formula	symmetry	system	theory	remark	surface energy γ [J/m²]
CaRhBi<sub>2</sub>	P4/nmm	(101) surface, 8.2 Å slab	HSE06	doubtful: it includes the strain energy of another functional's geometry	0.42